First-principles data

bare Ir(111), Mo atom (in Cl3MoO; bonded to O and 3 Cl, and to 2 Ir of the surface) of reacted MoOCl4 (split into Cl3MoO (on Ir) and Cl (on Ir)), coverage 0.98 per nm² / RPBE ΔSCF on r2SCAN+rVV10 geometries (remark: not checked against measurements; other products may be lower; less sure for a transition metal in a compound) / ΔEB(Mo 3d5/2) with Φ of the adsorbate-free surface added, referenced to the Mo site bonded to O and 4 Cl in gaseous MoOCl₄ -5.01 eV
diamond cubic Si, (Sn_Si + V_Si) complex, charge -1, spin 1/2, about C2h symmetry, nucleus: Si with 3 Si at 2.34 to 2.40 Å and 1 Sn at 2.81 Å, 3.8 Å from the atom with the most spin, mean of 2 alike / PBEsol on HSE06 geometries (remark: sensitive to the k-mesh; rough, as it's sensitive to the k-mesh; the isotropic part lacks core polarization) / isotropic HFCC of ²⁹Si 24.5 MHz / A_dip(²⁹Si) (A∥ = A_iso + 2A_dip) 1.75 MHz
vacuum-separated HfO₂ (111) slab containing 2 cation planes and constructed from the non-centrosymmetric orthorhombic structure (space group Pca2_1), polar axis ∥ c, H₂O adsorbed on both sides (4 per side per 45 Å² cell), the positive side losing 1 H⁺ per cell to the negative side / one-shot HSE06 on r2SCAN+rVV10 orbitals and geometries (remark: not checked against measurements; some molecules are loosely bound and turn easily; sensitive to the arrangement of H) / ionization potential change ΔI compared with the bare slab (bulk valence band top to vacuum level, both faces averaged) -1.71 eV
reaction RuCp2(g) + 6 O3(g) → Ru(s) + 8 CO2(g) + 2 CO(g) + 5 H2(g) / optB88-vdW//rev-vdW-DF2 (remark: this method missed its lab check, putting depositions too far uphill) / ΔE_elec of reaction -42.85 eV / reaction free energy ΔG(T = 200 °C, pi = 1 bar for each gas) -48.62 eV / reaction free energy ΔG(T = 300 °C, pi = 1 bar for each gas) -49.69 eV / reaction free energy ΔG(T = 400 °C, pi = 1 bar for each gas) -50.75 eV
first transition state in the aqueous cleavage of the Ga-O bond of Ga(OH)2(H2O)-OZn(OH)(H2O)2 (a cluster model of an oxide of In, Ga, Zn or Sn, such as IGZO or ITO) by H2O2 (keeping its O-O bond), 3 further explicit waters, etchant at 1 mol/L, a path on which the metal first binds the new group; at this point: Ga-O forms and H transfer / B3LYP-D4/C-PCM / interatomic distance r(Ga-O) for the bond to the departing group 1.923 Å / absolute value of the imaginary frequency 408 cm⁻¹ / Ga-O distance (forming bond) 2.250 Å / ∠(forming bond, bond to LG) 85 deg
wurtzite AlN with La on 25% of the cation sites, stress-free, one quasi-random Al36La12N48 cell / r²SCAN / low-frequency dielectric constant for E ⊥ c, clamped cell 13.36 / static dielectric constant parallel to c at constant strain, ε∥^S 15.38
Si–O cleavage reaction Si(OH)₃–OSn(OH)₃ + F⁻ in water (tin silicate cluster model), 3 additional explicit H₂O, etchant at 1 mol L⁻¹, associative reaction path / r2SCAN-D4/SMD//B3LYP-D4 (remark: this method missed its lab check; the change with temperature is unreliable; the metal has fewer neighbors than in many solids, so may react far more easily than its film; the metal may hold too few waters; forms with a further bridge, which can be much lower, were left out) / log10 k (Eyring, per bond, k in s⁻¹, 80 °C, 1 M etchant) 4.8
the reaction Mo(CH2CHCH2)Cp(CO)2* + O* → Mo(cyclo[CCHCHCHCH])(CH2CHCH2)(CO)2* + OH* on Mo(111) / r2SCAN+rVV10//rev-vdW-DF2 (remark: the same calculation in rev-vdW-DF2 missed its lab check; a lower minimum lies just before the saddle) / activation barrier with respect to the separately adsorbed reactants 0.50 eV
amorphous SiO₂ (4.1 OH/nm²), etch step (*O)SiF3 + HF(g) → *OH + SiF4(g) (HF breaking the last Si-O back bond, with a neighbouring group of the surface as the proton's relay; once the site has reacted with 1 HF), initial bond lengths at one Si site: Si–F 1.56, 1.57, 1.57 Å, Si–O 1.59 Å, cell area 1.45 nm² / RPBE//r2SCAN+rVV10 (remark: not checked against measurements; a better way to the gas may need less; one patch of a glass that a learned potential made; one site of one small amorphous model; the surface is metastable, as it has a lower form) / ΔE_des of the gaseous product -0.10 eV
WC (P-6m2), interstitial Si / optB86b-vdW on r2SCAN geometries (remark: not checked against measurements) / impurity formation energy of Si with μ_Si = E_bulk(Si) 5.67 eV
the gas-phase dissociation ZrH4 → ZrH3 + H / PBE0-D3(BJ)//ωB97X-D3(BJ) (remark: not checked against measurements) / bond dissociation energy at 0 K 2.94 eV
Cu (111), bare, reaction SiMe2(nBu)(NMe2) → C8H20NSi* + H* (by C-H scission; SiMe2(nBu)(NMe2) = butyl(dimethylamino)dimethylsilane), in-plane cell area 1.48 nm² / rev-vdW-DF2//r2SCAN+rVV10 (remark: r2SCAN+rVV10 missed its lab check on barriers; a lower path may exist) / barrier height measured from the adsorbed state 1.28 eV / apparent barrier (transition state vs. separated reactants) 0.33 eV
wurtzite ZnO, Br_O defect, charge +1, atom: Zn with 3 O at 1.92 to 1.93 Å and 1 Br at 2.46 Å, 2.5 Å from the defect / r2SCAN ΔSCF (remark: such values missed their lab check, which had only other elements) / Zn 2p core-level binding energy shift from the defect-free crystal 0.95 eV / Zn 2p initial-state CLS vs. defect-free bulk 1.19 eV / final-state relaxation contribution to the Zn 2p BE shift from the perfect-lattice value -0.24 eV
Al(N(CH₃)₂)F₂ adsorbed on the aluminum-terminated (110) surface of γ-phase TiAl / optB88-vdW//rev-vdW-DF2 (remark: the same calculation in rev-vdW-DF2 missed its lab check on binding energies) / harmonic-oscillator adsorption free energy at 10 Pa, 200 °C -1.14 eV / harmonic-oscillator adsorption free energy at 10 Pa, 300 °C -0.85 eV / harmonic-oscillator adsorption free energy at 10 Pa, 400 °C -0.57 eV
Pca2₁ Hf₀.₅Zr₀.₅O₂, (001) layer biaxially strained by -1%, one Hf₁₆Zr₁₆O₆₄ quasirandom cell, no configurational averaging / r2SCAN+rVV10 (remark: not checked against measurements) / εr^S (static, mean) 22.0 / static dielectric constant normal to the film at fixed strain 23.2 / average high-frequency dielectric constant ε∞ 4.90 / εaa(0) at fixed strain, a being the long axis 19.4 / ε22(0), electronic plus ionic, at fixed strain 23.5 / static dielectric tensor component ε33 at fixed strain, with 3 along the polar axis c 23.2
adlayer of MeCp on Al/Sc-terminated Al3Sc(111), slab cell with a surface area of 2.03 nm² / RPBE//rev-vdW-DF2 (remark: not checked against measurements; the surface itself rearranges) / E_form per adsorbate (mean, 2.5 nm⁻², reference states CH₄(g), H₂(g)) 7.00 eV / E_form per adsorbate (mean, 3.0 nm⁻², reference states CH₄(g), H₂(g)) 7.20 eV / E_form per adsorbate (mean, 3.4 nm⁻², reference states CH₄(g), H₂(g)) 7.46 eV / E_form per adsorbate (mean, 3.9 nm⁻², reference states CH₄(g), H₂(g)) 7.82 eV